r2SCAN+rVV10 with independent particles and HSE06's gap, where absorption reaches 1 per μm predicts that CuBe4N3 [R-3m] (gap: HSE06, wavelength: 589, thickness: 500) (remark: by direct transitions alone, 0.24 eV above the indirect gap) has an optical absorption edge taken at α = 1 μm⁻¹ of 2.24 eV.

r2SCAN+rVV10 gives I2Mg3Te2 [Pmn2_1, orthorhombic] a shear modulus G of 9 GPa and a Young's modulus (Y) of 22 GPa.

r2SCAN meta-GGA gives Ba3O12Ru4 [Im-3m, cubic] a net magnetization of 0.00 μ_B/atom.

GGA-PBEsol gives NNbPd2Zr3 [Fd-3m, cubic] a formation energy from the elements of -0.92 eV/atom.

r2SCAN meta-GGA gives TmGaAl [P-6m2] (remark: 4f levels left out) a computed bandgap energy of 0.00 eV.

r2SCAN meta-GGA gives As4BeGe2Mg [I-4, tetragonal] an atomic volume of 22.2 Å^3/atom.

r2SCAN meta-GGA gives MgNd3O14PbSb3 [R-3m, rhombohedral] (temperature: 300) a c-axis lattice thermal conductivity at 300 K from the Boltzmann transport equation with r2SCAN of 2.61 W/(m·K).

r2SCAN meta-GGA gives samarium nickel oxide [R-3c, rhombohedral] (remark: 4f moments left out) a net magnetization of 0.20 μ_B/atom.

r2SCAN meta-GGA gives Cr2ZrVO6 [P-31c] a formation energy from the elements of -2.74 eV/atom.

r2SCAN meta-GGA predicts that Ba2YbSc2S6 [C2/c] has a volumetric mass density of 4.49 g/cm³, an E_compound − E_competing phases of 61 meV per atom and an atomization energy per atom of 5.21 eV/atom.

r2SCAN+D4 predicts that lithium tellurite [P-1, triclinic] has a net magnetization of 0.00 μ_B/atom.

r2SCAN meta-GGA predicts that N3S2Y5 [R-3m, rhombohedral] has an atomic volume of 17.1 Å^3/atom.

r2SCAN meta-GGA gives Be3CoSe4 [I-42m] a maximum local magnetic moment of 2.35 μ_B, a magnetic polarization J of 0.00 T and a FM stabilisation energy against the most favourable competing order of -19 meV per magnetic atom.

r2SCAN meta-GGA gives HfN4Sc3 [Cmmm, orthorhombic] a volumetric mass density of 6.71 g/cm³, an E_compound − E_competing phases of -4 meV per atom and a DOS(E_F) of 0.15 per eV per atom.

r2SCAN meta-GGA predicts that AlAs2BrRb2Zn [Cmme, orthorhombic] has a net magnetization of 0.00 μ_B/atom.

r2SCAN meta-GGA predicts that Cd2OSe [I-42d, tetragonal] has a volumetric mass density of 6.16 g/cm³, an E_compound − E_competing phases of 84 meV per atom and an atomization energy per atom of 2.80 eV/atom.